- gold(I) fluoride [P21/m, No. 11]: HSE06 with spin–orbit coupling undoped Seebeck coefficient with scattering by density of states (300 K) 404 μV/K, undoped Seebeck coefficient with scattering by density of states (600 K) 240 μV/K, undoped Seebeck coefficient with scattering by density of states (900 K) 186 μV/K
- CoNa3O3 [P-1, No. 2]: r2SCAN+U rms displacement at 298 K (Na, a) 0.114 Å, rms displacement at 298 K (Na, b) 0.122 Å, rms displacement at 298 K (Na, c) 0.114 Å, rms displacement at 298 K (Co, a) 0.088 Å, rms displacement at 298 K (Co, b) 0.083 Å, rms displacement at 298 K (Co, c) 0.082 Å
- RhBr3 [C2/m]: r2SCAN+rVV10 energy of formation -0.56 eV/atom; vs lab value: formation enthalpy = -209.3 kJ/mol (298 K)
- Bi4As2S3 [P-3m1, No. 164]: r2SCAN with spin–orbit coupling (remark: The undoped crystal's own electrons and holes change the coefficient by 10 μV/K or more up to 10¹⁹ per cm³ at 300 K, up to 10²⁰ at 600 K and up to 10²⁰ at 900 K, and the second set's often at heavier doping and lower temperature too. Those values hang on the gap, and on giving electrons and holes the same relaxation time. r2SCAN usually makes a gap too narrow. HSE06 gives these bands a gap of 0.10 eV) undoped conductivity over relaxation time (300 K) 1.0 ×10¹⁸ per Ω m s, undoped conductivity over relaxation time (600 K) 3.4 ×10¹⁸ per Ω m s, undoped conductivity over relaxation time (900 K) 6.2 ×10¹⁸ per Ω m s